Computed values

In3Se (space group R-3m), (11-20) surface, 5.9 Å film
functional: rev-vdW-DF2
remark: doubtful: it includes the strain energy of another functional's geometry
surface energy: 0.4 J/m²